Co2N (dicobalt nitride) (#58) | HSE06 hybrid DFT | effective mass of holes mh along the highest-mass direction 1.0 m0 | valence band DOS mass 2.4 m0 | NV (300 K) 9.2e+19 cm^-3